Simulation summary

When ScV2Pd9 (P4/mmm) is calculated with DFT (r2SCAN), the mean Bader effective charge QB of Sc is 1.66 e, the mean Bader effective charge QB of V is 1.28 e and the mean Bader effective charge QB of Pd is -0.47 e. When Sc3Ni4Ge2Si2 (No. 71) is calculated with DFT (r2SCAN), the mean Bader effective charge QB of Sc is 1.58 e, the mean Bader effective charge QB of Ni is -0.49 e, the mean Bader effective charge QB of Ge is -0.46 e and the mean Bader effective charge QB of Si is -0.93 e. We ran DFT (r2SCAN) on Ag4Al (No. 87) and found that its mean Bader effective charge QB of Ag is -0.26 e and its mean Bader effective charge QB of Al is 1.02 e. When VW6Mo5 (No. 71) is calculated with DFT (r2SCAN), the mean Bader effective charge QB of V is 0.83 e, the mean Bader effective charge QB of W is -0.17 e and the mean Bader effective charge QB of Mo is 0.04 e. We ran DFT (r2SCAN) on Ni3Pt (No. 194) and found that its mean Bader effective charge QB of Ni is 0.23 e and its mean Bader effective charge QB of Pt is -0.70 e. When CuAg8 (No. 139) is calculated with DFT (r2SCAN), the mean Bader effective charge QB of Cu is 0.12 e and the mean Bader effective charge QB of Ag is -0.02 e. When Mn2SnS4 (No. 65) is calculated with DFT (r2SCAN), the mean Bader effective charge QB of Mn is 1.29 e, the mean Bader effective charge QB of Sn is 1.71 e and the mean Bader effective charge QB of S is -1.07 e. We ran DFT (r2SCAN) on Nb2PdPt (No. 65) and found that its mean Bader effective charge QB of Nb is 1.02 e, its mean Bader effective charge QB of Pd is -0.82 e and its mean Bader effective charge QB of Pt is -1.23 e. When La5CoAg (C2/c) is calculated with DFT (r2SCAN), the mean Bader effective charge QB of La is 0.66 e, the mean Bader effective charge QB of Co is -1.67 e and the mean Bader effective charge QB of Ag is -1.62 e. When Ca2NbMoO6 (C2/m) is calculated with r²SCAN+U, the mean Bader effective charge QB of Ca is 1.61 e, the mean Bader effective charge QB of Nb is 2.83 e, the mean Bader effective charge QB of Mo is 2.00 e and the mean Bader effective charge QB of O is -1.34 e. We ran DFT (r2SCAN) on Zr4ZnGa (No. 124) and found that its mean Bader effective charge QB of Zr is 0.71 e, its mean Bader effective charge QB of Zn is -1.31 e and its mean Bader effective charge QB of Ga is -1.46 e. When Mg2Cu4Zn3 (C2/m) is calculated with DFT (r2SCAN), the mean Bader effective charge QB of Mg is 1.57 e, the mean Bader effective charge QB of Cu is -0.58 e and the mean Bader effective charge QB of Zn is -0.28 e. We ran r²SCAN+rVV10 on KSbSe2 (No. 2) and found that its mean Bader effective charge QB of K is 0.81 e, its mean Bader effective charge QB of Sb is 0.92 e and its mean Bader effective charge QB of Se is -0.87 e. We ran DFT (r2SCAN) on MgMn3C (No. 99) and found that its mean Bader effective charge QB of Mg is 1.50 e, its mean Bader effective charge QB of Mn is 0.11 e and its mean Bader effective charge QB of C is -1.83 e. We ran DFT (r2SCAN) on ordered K0.5Na0.5C (No. 62) and found that its mean Bader effective charge QB of K is 0.81 e, its mean Bader effective charge QB of Na is 0.84 e and its mean Bader effective charge QB of C is -0.83 e. When CaPdPt2Si2 (P-3m1) is calculated with DFT (r2SCAN), the mean Bader effective charge QB of Ca is 1.47 e, the mean Bader effective charge QB of Pd is -0.15 e, the mean Bader effective charge QB of Pt is -1.63 e and the mean Bader effective charge QB of Si is 0.97 e. We ran DFT (r2SCAN) on Hf2NbC2 (No. 15) and found that its mean Bader effective charge QB of Hf is 1.56 e, its mean Bader effective charge QB of Nb is 1.19 e and its mean Bader effective charge QB of C is -2.15 e. We ran DFT (r2SCAN) on GdMoO5 (No. 14) and found that its mean Bader effective charge QB of Gd is 2.26 e, its mean Bader effective charge QB of Mo is 2.76 e and its mean Bader effective charge QB of O is -1.00 e. We ran DFT (r2SCAN) on K5Li2NdF10 (No. 62) and found that its mean Bader effective charge QB of K is 0.88 e, its mean Bader effective charge QB of Li is 0.90 e, its mean Bader effective charge QB of Nd is 2.39 e and its mean Bader effective charge QB of F is -0.86 e. We ran DFT (r2SCAN) on Li2DyErS4 (P2/m) and found that its mean Bader effective charge QB of Li is 0.91 e, its mean Bader effective charge QB of Dy is 1.95 e, its mean Bader effective charge QB of Er is 1.96 e and its mean Bader effective charge QB of S is -1.43 e. When Fe2Rh3Ir3 (Pmmm) is calculated with DFT (r2SCAN), the mean Bader effective charge QB of Fe is 0.86 e, the mean Bader effective charge QB of Rh is -0.16 e and the mean Bader effective charge QB of Ir is -0.41 e. When CaMgPtGa (No. 12) is calculated with DFT (r2SCAN), the mean Bader effective charge QB of Ca is 1.37 e, the mean Bader effective charge QB of Mg is 1.17 e, the mean Bader effective charge QB of Pt is -2.50 e and the mean Bader effective charge QB of Ga is -0.04 e. We ran r²SCAN+rVV10 on Na2CrHf2Te6 (No. 12) and found that its mean Bader effective charge QB of Na is 0.85 e, its mean Bader effective charge QB of Cr is 1.00 e, its mean Bader effective charge QB of Hf is 1.86 e and its mean Bader effective charge QB of Te is -1.07 e. When CoTi2O2(PO4)2 (No. 14) is calculated with r²SCAN+U, the mean Bader effective charge QB of Co is 1.48 e, the mean Bader effective charge QB of Ti is 2.42 e, the mean Bader effective charge QB of P is 3.91 e and the mean Bader effective charge QB of O is -1.41 e.